Computed values

Formula; Case; Theory; Remark; Result
amorphous SiO2 with 4.1 OH per nm²; "reaction O-H* + O-Sb(OEt)2* → (O)2Sb(OEt)* + EtOH (later ligand exchange; following O-H* + Sb(OEt)3 → O-Sb(OEt)2* + EtOH; the grafted Sb is bonded to one O of the surface), 1.45 nm² cell"; r²SCAN+rVV10; one patch of a glass that a learned potential made; "Bader charge of reacting H (TS) 0.64 e; Bader charge of reacting Sb (TS) 1.99 e"
otherwise H-covered 2×1 surface of diamond(001); reaction H(g) + CH3* → CH4(g) (abstraction by a radical) at a surface C atom, a neighbouring C bears H, 1.01 nm² cell; r²SCAN+rVV10; -; Bader charge of reacting H (TS) -0.09 e
bare cubic TaN(100), distorted; "etch step *NH2 + *NH → *N + NH3(g) (NH3 forming from NH2 and a neighbouring NH; once the site has reacted with 3 HCl), 1.54 nm² cell"; r²SCAN+rVV10; "its electronic state is in doubt; other bonds change too; the ideal slab's distortion is peculiar to this cell; the reference surface relaxed to a lower form; the saddle covers only a later part of the step"; q_Bader(H, reacting atom) at the TS 0.49 e
non-crystalline HfO₂ with 6.7 surface OH per nm²; reaction O-H* + Ta(NtBu)(NEt2)3 → O-Ta(NtBu)(NEt2)2* + HNEt2 (first ligand exchange), 1.19 nm² cell; r²SCAN+rVV10; "crowded by its periodic images; one patch of a glass that a learned potential made"; "Bader charge of reacting H (TS) 0.57 e; Bader charge of reacting Ta (TS) 2.59 e; Bader charge of reacting N (TS) -1.19 e"